* O(2×2)/Ru(0001) surface with hcp-site O at 1/4 ML coverage, Zr atom (bonded to 4 N, and to O and Ru of the surface) of intact adsorbed Zr(NMe2)4, coverage 0.99 per nm²: r²SCAN+rVV10 shortest Zr–N bond 2.06 Å, maximum bond distance r_max(Zr–N) 2.42 Å, interatomic distance of the Zr-O bond (adsorbate to substrate) 2.22 Å, interatomic distance of the Zr-Ru bond (adsorbate to substrate) 2.83 Å, perpendicular height above the outermost heavy atom of the adsorbate-free substrate 1.6 Å
* GaAs (F-43m), Zn on Ga's site at the intrinsic stacking fault on (111), charge -1, relative to its site in the bulk on the polar fault's lower-energy side: PBEsol on rescaled r²SCAN geometries (VASP) (remark: not checked against measurements; uncertain by about 0.005 eV from the potential step across the fault) E_site at d = 0.4 Å from the fault center (cation-face side, hexagonal layer) 0.019 eV, E_site (hexagonal stacking, 2.9 Å from the fault midplane toward the anion face) 0.007 eV
* gas-phase reaction Pb(OMe)2 → Pb(OMe) + OMe: ωB97M(2)//PBE0-D3(BJ) (remark: not checked against measurements) bond dissociation enthalpy at 298 K 275.3 kJ mol⁻¹
* gas-phase dissociative ionization e⁻ + Hf(NMe2)2(OEt) → Hf(NMe2)2⁺ + OEt + 2 e⁻: r²SCAN-D4//ωB97X-D3(BJ) (remark: not checked against measurements; a structure keeps a stray imaginary mode) thermodynamic threshold (T = 0 K) 10.56 eV
* quartz (O2Si) (#154), complex of a vacancy on the O sublattice and B incorporated on the Si sublattice, charge 0, C1 symmetry, local vibrational mode: the 2nd highest of 4: r2SCAN (remark: its lab check passed, but had no case like this) harmonic wavenumber 1340 cm⁻¹, harmonic LVM frequency for ¹⁰B instead of ¹¹B at the defect B site 1376 cm⁻¹
* the gas-phase dissociative electron attachment e⁻ + Si(vinyl)3 → Si(vinyl)2⁻ + C2H3: r²SCAN-D4//ωB97X-D3(BJ) (remark: not checked against measurements) thermodynamic threshold (T = 0 K) 1.85 eV
* gaseous TaMeCl, name: chloro(methyl)tantalum: ωB97M-V//ωB97X-D3(BJ) (remark: not checked against measurements; a ground state's spin is unsure) first vertical ionization energy 7.34 eV, adiabatic ionization potential 6.97 eV, vertical electron affinity 1.16 eV, AEA 1.32 eV, VDE of the anion 1.49 eV
* GaInO4Zn (#10), interstitial N atom, Ga and Zn ordered in rows, charge +2, C1 symmetry, local vibrational mode: the 2nd highest of 3 found about its light atoms, an asymmetric O-N-O stretch: HSE06 at r²SCAN's lattice (remark: its lab check passed, but had no case like this; further local modes may be missing) harmonic wavenumber 1078 cm⁻¹